{"compound": "Zr₀.₉₃₈Mn₀.₀₆₂O₂", "space_group": "P2₁/c", "system": "disordered solid solution", "method": "HSE06", "theoretical band gap [eV]": 3.22}
{"compound": "Bi₁.₂₆₇Sb₀.₇₃₃Te₃", "space_group": "R3̄m", "system": "disordered solid solution", "method": "HSE06", "theoretical band gap [eV]": 0.67}
{"compound": "MgTi0.375Ge0.625O3", "space_group": "R-3", "system": "random alloy", "method": "HSE06", "theoretical band gap [eV]": 5.34}
{"compound": "CaLu₁.₂₅Al₀.₇₅O₄", "space_group": "Pnma", "system": "disordered solid solution", "method": "HSE06", "theoretical band gap [eV]": 5.50}